Computed values

## a-InZnO (In:Zn = 1:3), O atom (bonded to 1 In and 3 Zn; to 1 In and 4 Zn without the defect; 2.77 Å from the defect) at an O vacancy holding one H (charge -1; as H on metal; the missing O was bonded to 1 In and 3 Zn; nearest metals In at 1.7 Å, Zn at 1.9 Å, Zn at 2.0 Å, Zn at 2.2 Å and Zn at 3.1 Å)
r2SCAN results
remark: not checked against measurements; a learned potential made the glass; it may ionize in a larger cell; metals trap two of the electrons, and in HSE06 such forms are almost never as stable as charge +1; without the cell's charged background, about 0.2 eV higher per unit of positive charge; with the core hole its sign may differ
O 1s XPS binding energy shift (initial-state approximation) referenced to the mean of all O sites in the defect-free film: 0.22 eV
initial-state O 1s core-level binding energy shift relative to the same atom in the defect-free structure: 0.26 eV

## amorphous In-Ga-Zn oxide (In:Ga:Zn = 1:4:1), O atom (bonded to 1 In and 2 Ga; 2.72 Å from the defect) at an O vacancy holding two H (charge 0; as two H on metals; the missing O was bonded to 3 Ga and 1 Zn; nearest metals Ga at 1.7 Å, Ga at 2.0 Å, Ga at 2.4 Å, Zn at 2.7 Å and Ga at 3.5 Å)
r2SCAN results
remark: not checked against measurements; a learned potential made the glass; with the core hole its sign may differ
O 1s XPS binding energy shift (initial-state approximation) referenced to the mean of all O sites in the defect-free film: 0.12 eV
initial-state O 1s core-level binding energy shift relative to the same atom in the defect-free structure: 0.23 eV

## In2O3 in the amorphous phase, O atom (bonded to 4 In; 3.37 Å from the defect) at interstitial H (charge -1; as a hydroxyl; nearest metals In at 2.6 Å, In at 2.7 Å, In at 2.8 Å, In at 3.5 Å and In at 3.6 Å)
r2SCAN results
remark: not checked against measurements; a learned potential made the glass; the structure isn't a minimum in HSE06; it may ionize in a larger cell; metals trap two of the electrons, and in HSE06 such forms are almost never as stable as charge +1; includes a lasting rearrangement of the glass; without the cell's charged background, about 0.2 eV higher per unit of positive charge; with the core hole its sign may differ
O 1s XPS binding energy shift (initial-state approximation) referenced to the mean of all O sites in the defect-free film: -0.13 eV
initial-state O 1s core-level binding energy shift relative to the same atom in the defect-free structure: -0.10 eV

## a-GaZnO (Ga:Zn = 1:1), O atom (bonded to 1 Ga and 3 Zn; 3.28 Å from the defect) at an O vacancy holding one H (charge +1; as H on metal; the missing O was bonded to 1 Ga and 2 Zn; nearest metals Zn at 1.7 Å, Zn at 2.0 Å, Ga at 2.9 Å, Ga at 3.0 Å and Ga at 3.4 Å)
r2SCAN results
remark: not checked against measurements; a learned potential made the glass; without the cell's charged background, about 0.2 eV higher per unit of positive charge; with the core hole its sign may differ
O 1s XPS binding energy shift (initial-state approximation) referenced to the mean of all O sites in the defect-free film: 0.09 eV
initial-state O 1s core-level binding energy shift relative to the same atom in the defect-free structure: 0.14 eV

## amorphous In-Ga-Zn oxide (In:Ga:Zn = 5:1:3), O atom (bonded to 4 In; 3.68 Å from the defect) at interstitial H (charge +1; as a hydroxyl; nearest metals In at 2.5 Å, Ga at 2.5 Å, Zn at 2.9 Å, In at 2.9 Å and In at 3.1 Å)
r2SCAN results
remark: not checked against measurements; a learned potential made the glass; includes a lasting rearrangement of the glass; without the cell's charged background, about 0.2 eV higher per unit of positive charge; with the core hole its sign may differ
O 1s XPS binding energy shift (initial-state approximation) referenced to the mean of all O sites in the defect-free film: 0.08 eV
initial-state O 1s core-level binding energy shift relative to the same atom in the defect-free structure: -0.12 eV

## a-GaZnO (Ga:Zn = 1:5), O atom (bonded to 4 Zn; 3.08 Å from the defect) at an O vacancy holding one H (charge +1; as H on metal; the missing O was bonded to 5 Zn; nearest metals Zn at 2.1 Å, Zn at 2.1 Å, Zn at 2.4 Å, Zn at 2.4 Å and Zn at 2.8 Å)
r2SCAN results
remark: not checked against measurements; a learned potential made the glass; without the cell's charged background, about 0.2 eV higher per unit of positive charge; with the core hole its sign may differ
O 1s XPS binding energy shift (initial-state approximation) referenced to the mean of all O sites in the defect-free film: -0.37 eV
initial-state O 1s core-level binding energy shift relative to the same atom in the defect-free structure: 0.17 eV

## amorphous In-Ga oxide (In:Ga = 1:2), O atom (bonded to 1 In and 2 Ga; 2.63 Å from the defect) at an O vacancy with one H 4.3 Å away (charge +1; as H on metal; the missing O was bonded to 1 In and 2 Ga; the metals nearest to the vacant site are Ga at 1.9 Å, In at 2.0 Å, Ga at 2.3 Å, In at 2.9 Å and Ga at 3.5 Å)
r2SCAN results
remark: not checked against measurements; a learned potential made the glass; without the cell's charged background, about 0.2 eV higher per unit of positive charge; with the core hole its sign may differ
O 1s XPS binding energy shift (initial-state approximation) referenced to the mean of all O sites in the defect-free film: 0.68 eV
initial-state O 1s core-level binding energy shift relative to the same atom in the defect-free structure: 0.88 eV

## a-GaZnO (Ga:Zn = 5:1), O atom (bonded to 2 Ga and 1 Zn; 3.18 Å from the defect) at an O vacancy holding one H (charge +1; as H on metal; the missing O was bonded to 3 Ga; nearest metals Ga at 1.7 Å, Ga at 2.3 Å, Ga at 2.5 Å, Ga at 2.9 Å and Ga at 3.3 Å)
r2SCAN results
remark: not checked against measurements; a learned potential made the glass; without the cell's charged background, about 0.2 eV higher per unit of positive charge; with the core hole its sign may differ
O 1s XPS binding energy shift (initial-state approximation) referenced to the mean of all O sites in the defect-free film: 0.24 eV
initial-state O 1s core-level binding energy shift relative to the same atom in the defect-free structure: 0.29 eV

## amorphous In-Zn oxide (In:Zn = 5:1), O atom (bonded to 4 In; to 3 In without the defect; 3.03 Å from the defect) at an O vacancy (charge +2; the missing O was bonded to 3 In; nearest metals In at 1.9 Å, In at 2.0 Å, In at 2.2 Å, In at 3.7 Å and In at 3.9 Å)
r2SCAN results
remark: not checked against measurements; a learned potential made the glass; without the cell's charged background, about 0.2 eV higher per unit of positive charge; with the core hole its sign may differ
O 1s XPS binding energy shift (initial-state approximation) referenced to the mean of all O sites in the defect-free film: 0.56 eV
initial-state O 1s core-level binding energy shift relative to the same atom in the defect-free structure: 0.57 eV

## a-InZnO (In:Zn = 2:1), O atom (bonded to 2 In and 1 Zn; 3.17 Å from the defect) at interstitial H (charge -1; as H on metal; nearest metals In at 1.8 Å, In at 1.9 Å, In at 3.0 Å, In at 3.4 Å and Zn at 3.7 Å)
r2SCAN results
remark: not checked against measurements; a learned potential made the glass; usually not the lowest form at this charge; includes a lasting rearrangement of the glass; without the cell's charged background, about 0.2 eV higher per unit of positive charge; with the core hole its sign may differ
O 1s XPS binding energy shift (initial-state approximation) referenced to the mean of all O sites in the defect-free film: 0.15 eV
initial-state O 1s core-level binding energy shift relative to the same atom in the defect-free structure: 0.12 eV

## amorphous indium gallium zinc oxide with an atomic ratio of In:Ga:Zn = 1:1:4, O atom (bonded to 1 In, 1 Ga and 1 Zn; 2.59 Å from the defect) at interstitial H (charge -1; as H on metal; nearest metals In at 1.8 Å, In at 2.1 Å, Zn at 2.2 Å, Zn at 2.4 Å and Zn at 3.2 Å)
r2SCAN results
remark: not checked against measurements; a learned potential made the glass; usually not the lowest form at this charge; without the cell's charged background, about 0.2 eV higher per unit of positive charge; with the core hole its sign may differ
O 1s XPS binding energy shift (initial-state approximation) referenced to the mean of all O sites in the defect-free film: -0.05 eV
initial-state O 1s core-level binding energy shift relative to the same atom in the defect-free structure: -0.27 eV

## a-InGaO (In:Ga = 2:1), O atom (bonded to 1 In and 2 Ga; 2.67 Å from the defect) at two interstitial H from a split H2 (charge 0; as one H on metal and a hydroxyl; the metals nearest to either H are In at 1.7 Å, Ga at 2.5 Å, In at 2.7 Å, In at 2.8 Å and In at 3.0 Å)
r2SCAN results
remark: not checked against measurements; a learned potential made the glass; with the core hole its sign may differ
O 1s XPS binding energy shift (initial-state approximation) referenced to the mean of all O sites in the defect-free film: -0.15 eV
initial-state O 1s core-level binding energy shift relative to the same atom in the defect-free structure: 0.20 eV

## a-InZnO (In:Zn = 1:1), O atom (bonded to 1 In and 3 Zn; 3.20 Å from the defect) at an O vacancy holding one H (charge -1; as H on metal; the missing O was bonded to 1 In and 2 Zn; nearest metals Zn at 1.7 Å, Zn at 1.9 Å, In at 2.1 Å, Zn at 3.3 Å and Zn at 3.5 Å)
r2SCAN results
remark: not checked against measurements; a learned potential made the glass; it may ionize in a larger cell; metals trap two of the electrons, and in HSE06 such forms are almost never as stable as charge +1; without the cell's charged background, about 0.2 eV higher per unit of positive charge; with the core hole its sign may differ
O 1s XPS binding energy shift (initial-state approximation) referenced to the mean of all O sites in the defect-free film: 0.08 eV
initial-state O 1s core-level binding energy shift relative to the same atom in the defect-free structure: 0.01 eV

## amorphous In-Ga-Zn oxide (In:Ga:Zn = 3:1:1), O atom (bonded to 2 In and 2 Zn; 2.52 Å from the defect) at an O vacancy with one H 2.2 Å away (charge -1; as H on metal; the missing O was bonded to 2 In and 1 Zn; the metals nearest to the vacant site are In at 1.6 Å, Zn at 1.7 Å, In at 2.4 Å, Ga at 3.3 Å and In at 3.5 Å)
r2SCAN results
remark: not checked against measurements; a learned potential made the glass; it may ionize in a larger cell; metals trap two of the electrons, and in HSE06 such forms are almost never as stable as charge +1; without the cell's charged background, about 0.2 eV higher per unit of positive charge; with the core hole its sign may differ
O 1s XPS binding energy shift (initial-state approximation) referenced to the mean of all O sites in the defect-free film: -0.35 eV
initial-state O 1s core-level binding energy shift relative to the same atom in the defect-free structure: -0.24 eV

## amorphous In-Ga oxide (In:Ga = 1:5), O atom (bonded to 1 In and 2 Ga; to 1 In and 3 Ga without the defect; 3.66 Å from the defect) at interstitial H (charge -1; as H on metal; nearest metals Ga at 1.5 Å, Ga at 2.6 Å, Ga at 2.7 Å, In at 2.8 Å and Ga at 3.1 Å)
r2SCAN results
remark: not checked against measurements; a learned potential made the glass; usually not the lowest form at this charge; includes a lasting rearrangement of the glass; without the cell's charged background, about 0.2 eV higher per unit of positive charge; with the core hole its sign may differ
O 1s XPS binding energy shift (initial-state approximation) referenced to the mean of all O sites in the defect-free film: -0.13 eV
initial-state O 1s core-level binding energy shift relative to the same atom in the defect-free structure: -0.25 eV

## amorphous In-Ga-Zn oxide (In:Ga:Zn = 10:1:1), O atom (bonded to 4 In; 3.15 Å from the defect) at interstitial H (charge -1; as a hydroxyl; nearest metals In at 2.6 Å, In at 2.6 Å, In at 2.7 Å, In at 2.8 Å and In at 3.1 Å)
r2SCAN results
remark: not checked against measurements; a learned potential made the glass; it may ionize in a larger cell; metals trap two of the electrons, and in HSE06 such forms are almost never as stable as charge +1; without the cell's charged background, about 0.2 eV higher per unit of positive charge; with the core hole its sign may differ
O 1s XPS binding energy shift (initial-state approximation) referenced to the mean of all O sites in the defect-free film: 0.55 eV
initial-state O 1s core-level binding energy shift relative to the same atom in the defect-free structure: -0.09 eV

## amorphous indium gallium zinc oxide with an atomic ratio of In:Ga:Zn = 5:1:6, O atom (bonded to 1 Ga and 3 Zn; 3.71 Å from the defect) at an O vacancy (charge +2; the missing O was bonded to 2 In and 2 Zn; nearest metals Zn at 2.2 Å, In at 2.2 Å, Zn at 2.6 Å, In at 2.6 Å and Ga at 3.3 Å)
r2SCAN results
remark: not checked against measurements; a learned potential made the glass; without the cell's charged background, about 0.2 eV higher per unit of positive charge; with the core hole its sign may differ
O 1s XPS binding energy shift (initial-state approximation) referenced to the mean of all O sites in the defect-free film: -0.45 eV
initial-state O 1s core-level binding energy shift relative to the same atom in the defect-free structure: -0.19 eV

## a-InZnO (In:Zn = 1:2), O atom (bonded to 2 In and 1 Zn; to 3 In and 1 Zn without the defect; 3.00 Å from the defect) at an O vacancy holding one H (charge +1; as H on metal; the missing O was bonded to 1 In and 3 Zn; nearest metals Zn at 1.9 Å, Zn at 1.9 Å, In at 2.4 Å, Zn at 2.8 Å and In at 3.0 Å)
r2SCAN results
remark: not checked against measurements; a learned potential made the glass; includes a lasting rearrangement of the glass; without the cell's charged background, about 0.2 eV higher per unit of positive charge; with the core hole its sign may differ
O 1s XPS binding energy shift (initial-state approximation) referenced to the mean of all O sites in the defect-free film: -0.09 eV
initial-state O 1s core-level binding energy shift relative to the same atom in the defect-free structure: -0.02 eV

## a-GaZnO (Ga:Zn = 1:2), O atom (bonded to 3 Zn; 3.36 Å from the defect) at an O vacancy (charge +2; the missing O was bonded to 1 Ga and 3 Zn; nearest metals Ga at 2.1 Å, Zn at 2.4 Å, Zn at 2.4 Å, Zn at 2.6 Å and Zn at 3.3 Å)
r2SCAN results
remark: not checked against measurements; a learned potential made the glass; includes a lasting rearrangement of the glass; without the cell's charged background, about 0.2 eV higher per unit of positive charge; with the core hole its sign may differ
O 1s XPS binding energy shift (initial-state approximation) referenced to the mean of all O sites in the defect-free film: -0.23 eV
initial-state O 1s core-level binding energy shift relative to the same atom in the defect-free structure: 0.03 eV

## amorphous In-Ga oxide (In:Ga = 3:1), O atom (bonded to 3 In and 1 Ga; 3.01 Å from the defect) at an O vacancy holding one H (charge +1; as H on metal; the missing O was bonded to 4 In; nearest metals In at 2.2 Å, In at 2.3 Å, In at 2.3 Å, In at 2.4 Å and In at 3.6 Å)
r2SCAN results
remark: not checked against measurements; a learned potential made the glass; without the cell's charged background, about 0.2 eV higher per unit of positive charge; with the core hole its sign may differ
O 1s XPS binding energy shift (initial-state approximation) referenced to the mean of all O sites in the defect-free film: -0.03 eV
initial-state O 1s core-level binding energy shift relative to the same atom in the defect-free structure: -0.47 eV

## a-InGaO (In:Ga = 1:1), O atom (bonded to 1 In and 2 Ga; to 2 In and 2 Ga without the defect; 2.97 Å from the defect) at an O vacancy (charge +2; the missing O was bonded to 1 In and 3 Ga; nearest metals Ga at 2.2 Å, Ga at 2.3 Å, Ga at 2.3 Å, In at 2.7 Å and Ga at 3.0 Å)
r2SCAN results
remark: not checked against measurements; a learned potential made the glass; without the cell's charged background, about 0.2 eV higher per unit of positive charge; with the core hole its sign may differ
O 1s XPS binding energy shift (initial-state approximation) referenced to the mean of all O sites in the defect-free film: 0.75 eV
initial-state O 1s core-level binding energy shift relative to the same atom in the defect-free structure: 0.45 eV

## amorphous indium gallium zinc oxide with an atomic ratio of In:Ga:Zn = 1:3:6, O atom (neighbours Ga at 1.96 Å (which has 4 O), Ga at 1.98 Å (4 O), Zn at 1.98 Å (4 O), Zn at 2.24 Å (4 O); 2.81 Å from the defect) at an O vacancy (charge +2; the missing O was bonded to 2 Ga and 2 Zn; nearest metals Zn at 2.1 Å, Ga at 2.5 Å, Zn at 2.5 Å, Ga at 3.3 Å and Ga at 3.3 Å)
r2SCAN results
remark: not checked against measurements; a learned potential made the glass; includes a lasting rearrangement of the glass; without the cell's charged background, about 0.2 eV higher per unit of positive charge; with the core hole its sign may differ
O 1s XPS binding energy shift (initial-state approximation) referenced to the mean of all O sites in the defect-free film: 0.93 eV
initial-state O 1s core-level binding energy shift relative to the same atom in the defect-free structure: 1.31 eV

## amorphous InGaZnO4 (cooled at 270 K/ps), O atom (bonded to 1 In and 2 Ga; 3.90 Å from the defect) at an O vacancy with one H 3.5 Å away (charge -1; as H on metal; the missing O was bonded to 1 In and 3 Zn; the metals nearest to the vacant site are In at 1.6 Å, In at 1.8 Å, Zn at 2.0 Å, Zn at 3.6 Å and In at 3.9 Å)
r2SCAN results
remark: not checked against measurements; a learned potential made the glass; metals trap two of the electrons, and in HSE06 such forms are almost never as stable as charge +1; includes a lasting rearrangement of the glass; without the cell's charged background, about 0.2 eV higher per unit of positive charge; with the core hole its sign may differ
O 1s XPS binding energy shift (initial-state approximation) referenced to the mean of all O sites in the defect-free film: 0.31 eV
initial-state O 1s core-level binding energy shift relative to the same atom in the defect-free structure: 0.16 eV

## amorphous indium gallium zinc oxide with an atomic ratio of In:Ga:Zn = 2:1:1, O atom (bonded to 3 In and 1 Zn; 3.54 Å from the defect) at an O vacancy (charge 0; the missing O was bonded to 2 In, 1 Ga and 1 Zn; nearest metals Ga at 2.2 Å, Zn at 2.2 Å, In at 2.3 Å, In at 2.6 Å and In at 3.0 Å)
r2SCAN results
remark: not checked against measurements; a learned potential made the glass; includes a lasting rearrangement of the glass; with the core hole its sign may differ
O 1s XPS binding energy shift (initial-state approximation) referenced to the mean of all O sites in the defect-free film: -0.41 eV
initial-state O 1s core-level binding energy shift relative to the same atom in the defect-free structure: -0.35 eV

## amorphous indium gallium zinc oxide with an atomic ratio of In:Ga:Zn = 4:1:1, O atom (bonded to 3 In; 3.13 Å from the defect) at an O vacancy holding one H (charge -1; as H on metal; the missing O was bonded to 4 In; nearest metals In at 1.6 Å, In at 2.0 Å, In at 2.3 Å, In at 2.7 Å and In at 3.8 Å)
r2SCAN results
remark: not checked against measurements; a learned potential made the glass; it may ionize in a larger cell; metals trap two of the electrons, and in HSE06 such forms are almost never as stable as charge +1; without the cell's charged background, about 0.2 eV higher per unit of positive charge; with the core hole its sign may differ
O 1s XPS binding energy shift (initial-state approximation) referenced to the mean of all O sites in the defect-free film: -0.37 eV
initial-state O 1s core-level binding energy shift relative to the same atom in the defect-free structure: 0.18 eV

## Ga2O3 in the amorphous phase, O atom (neighbours Ga at 1.82 Å (which has 4 O), Ga at 1.83 Å (4 O), Ga at 2.18 Å (5 O); 2.43 Å from the defect) at an O vacancy (charge +2; the missing O was bonded to 3 Ga; nearest metals Ga at 1.9 Å, Ga at 2.1 Å, Ga at 2.4 Å, Ga at 3.5 Å and Ga at 3.5 Å)
r2SCAN results
remark: not checked against measurements; a learned potential made the glass; without the cell's charged background, about 0.2 eV higher per unit of positive charge; with the core hole its sign may differ
O 1s XPS binding energy shift (initial-state approximation) referenced to the mean of all O sites in the defect-free film: 0.08 eV
initial-state O 1s core-level binding energy shift relative to the same atom in the defect-free structure: 0.85 eV

## amorphous indium gallium zinc oxide with an atomic ratio of In:Ga:Zn = 2:3:1, O atom (bonded to 3 In and 1 Ga; 2.48 Å from the defect) at interstitial H (charge -1; as H on metal; nearest metals Ga at 1.7 Å, In at 2.2 Å, Ga at 2.8 Å, Zn at 2.9 Å and In at 3.0 Å)
r2SCAN results
remark: not checked against measurements; a learned potential made the glass; usually not the lowest form at this charge; includes a lasting rearrangement of the glass; without the cell's charged background, about 0.2 eV higher per unit of positive charge; with the core hole its sign may differ
O 1s XPS binding energy shift (initial-state approximation) referenced to the mean of all O sites in the defect-free film: -0.07 eV
initial-state O 1s core-level binding energy shift relative to the same atom in the defect-free structure: 0.18 eV

## amorphous In-Zn oxide (In:Zn = 1:5), O atom (bonded to 1 In and 3 Zn; 2.96 Å from the defect) at an O vacancy holding one H (charge +1; as H on metal; the missing O was bonded to 4 Zn; nearest metals Zn at 1.9 Å, Zn at 2.0 Å, Zn at 2.0 Å, Zn at 2.6 Å and In at 3.0 Å)
r2SCAN results
remark: not checked against measurements; a learned potential made the glass; without the cell's charged background, about 0.2 eV higher per unit of positive charge; with the core hole its sign may differ
O 1s XPS binding energy shift (initial-state approximation) referenced to the mean of all O sites in the defect-free film: -0.04 eV
initial-state O 1s core-level binding energy shift relative to the same atom in the defect-free structure: -0.01 eV

## amorphous indium gallium zinc oxide with an atomic ratio of In:Ga:Zn = 2:1:3, O atom (bonded to 3 In and 1 Zn; 2.94 Å from the defect) at interstitial H (charge -1; as H on metal; nearest metals In at 1.8 Å, Zn at 2.4 Å, Zn at 2.5 Å, In at 2.8 Å and Zn at 3.0 Å)
r2SCAN results
remark: not checked against measurements; a learned potential made the glass; usually not the lowest form at this charge; without the cell's charged background, about 0.2 eV higher per unit of positive charge; with the core hole its sign may differ
O 1s XPS binding energy shift (initial-state approximation) referenced to the mean of all O sites in the defect-free film: 0.06 eV
initial-state O 1s core-level binding energy shift relative to the same atom in the defect-free structure: 0.00 eV